First-principles data

TiN(111) surface with a full O monolayer at bulk-continuation N sites, one in three O present as O-H, reaction O-H* + Ru(EtCp)(NC4H4) → O-Ru(NC4H4)* + EtCpH (Ru(EtCp)(NC4H4) = (ethylcyclopentadienyl)(pyrrolyl)ruthenium), supercell area of 0.93 nm²
functional: r2SCAN+rVV10
remark: this method missed its lab check on barriers; the path was followed in a higher electronic state
ΔE‡ (from the adsorbed state): 2.44 eV
apparent barrier (transition state vs. separated reactants): 1.09 eV

a-Al2O3 with an OH site density of 7.2 sites/nm², reaction [C5H7O2]* + Mo(C6H6)2 → [C5H7O2]Mo(C6H6)* + C6H6 at a full inhibitor layer of acetylacetone (enol) (bound by Hacac + OH* → C5H7O2* + H2O; 3.6 per nm²), less one molecule per cell,, supercell area of 1.11 nm²
functional: HSE06-D3(BJ)//r2SCAN+rVV10
remark: not checked against measurements; a lower path may exist; an unconfirmed saddle; one patch of a glass that a learned potential made; the slab has a lower form
ΔE‡ (from the adsorbed state): 2.61 eV

W(110) (clean surface), reaction Si2Cl6 → Si2Cl5* + Cl*, supercell area of 1.13 nm²
functional: RPBE//r2SCAN+rVV10
remark: r2SCAN+rVV10 missed its lab check on barriers; a lower, reacted state exists
ΔE‡ (from the adsorbed state): 0.27 eV

otherwise H-terminated GaN(0001), reaction NH3(g) + CH3* → NH2* + CH4(g) (exchange with a surface group; the molecule's H atom bonds to the surface group's C atom, and the rest of the molecule stays on the surface) at a surface In atom next to Ga, 0.75 ML H coverage, H on an adjacent Ga, 1.05 nm² surface cell
functional: rev-vdW-DF2//r2SCAN+rVV10
remark: not checked against measurements
transition-state energy relative to the adsorbed state: 1.43 eV
apparent activation energy (TS relative to the separated reactants): -0.25 eV
activation energy of the reverse reaction starting from the adsorbed products: 0.81 eV

(110)-oriented silicon in which every top surface atom carries one H atom, etch step (*Si)(*SiH)2SiH + CF2(g) → (*Si)(*SiH)SiH-CF2-*SiH (CF2 inserting into the Si-Si chain bond), in-plane cell area of 1.25 nm²
functional: HSE06-D3(BJ)//r2SCAN+rVV10
remark: r2SCAN+rVV10 missed its lab check on barriers
intrinsic activation barrier (referenced to the adsorbed reactants): 0.51 eV
E(TS) − E(separated reactants): 0.38 eV
ΔE‡_rev: 1.88 eV
effective activation energy Ea,eff (greatest rise from any state to any later state): 0.51 eV

a-HfO2 with an OH site density of 6.7 sites/nm², reaction HfCl4 → HfCl3* + Cl*, supercell area of 1.19 nm²
functional: HSE06-D3(BJ)//r2SCAN+rVV10
remark: r2SCAN+rVV10 missed its lab check on barriers; one patch of a glass that a learned potential made
ΔE‡ (from the adsorbed state): 0.66 eV
apparent barrier (transition state vs. separated reactants): -2.37 eV

SiO2 with an amorphous structure, reaction Si-O + NH3 → Si-NH2 + H-O of one molecule with one Si-O bond, a single typical 1.61 Å bond between the attacked Si (bound to 4 O) and the leaving O (bound to 2 Si, bond angle 158°)
functional: rev-vdW-DF2 on r2SCAN+rVV10 geometries
remark: barely checked against measurements; a learned potential made the glass; other bonds change too; probably about 0.2 eV too low, to judge by coupled cluster on molecules; includes the molecule's move from another atom, where it may react more easily
ΔE‡ relative to the molecule's lowest minimum beside the bond: 2.21 eV

clean Ir(111) slab, etch step O3(g) → O (on 1 Ir) + O2 (on 2 Ir) (O3 breaking its O-O bond), cell area 1.02 nm²
functional: r2SCAN+rVV10
remark: not checked against measurements; no saddle was found
reaction barrier with respect to the path's starting point: 0.00 eV